Simulation summary

LAK gives rhombohedral ordered ZnSe0.5Te0.5 (R-3m, No. 166) a N(E) within ~0.2 eV of E_F of 0.244 states/eV per atom and a mean carrier speed at the Fermi energy of 6.017 10⁵ m/s.
LDA gives tetragonal YCu3P (I4mm, No. 107) (using the YRh3P cell parameters) a N(E) within ~0.2 eV of E_F of 0.390 states/eV per atom.
optPBE-vdW gives rhombohedral Ir2Cu2Ni (R-3m, No. 166) a N(E) within ~0.2 eV of E_F of 0.990 states/eV per atom and a maximum local spin moment of 0.088 μ_B.
HSE12s predicts that hexagonal WPt5 (P-62m, No. 189) (under an applied pressure of 3 GPa) has a N(E) within ~0.2 eV of E_F of 0.808 states/eV per atom.
r2SCAN predicts that Ta4CuNiAl4 (Amm2) has a N(E) within ~0.2 eV of E_F of 0.570 states/eV per atom.
HSE06 predicts that tetragonal WIr4Al3 (P4/mmm, No. 123) (using the WCu4Al3 cell parameters) (remark: doubtful: it relaxed to a cell whose proportions differ from the given one's by over 8%) has a N(E) within ~0.2 eV of E_F of 0.116 states/eV per atom.
rev-vdW-DF2 gives tetragonal Zr2CO (P4/mmm, No. 123) a N(E) within ~0.2 eV of E_F of 0.368 states/eV per atom and a mean carrier speed at the Fermi energy of 7.339 10⁵ m/s.
SG4 predicts that tetragonal Sc2MgSi2 (P4/mbm, No. 127) (remark: doubtful) has a N(E) within ~0.2 eV of E_F of 0.386 states/eV per atom.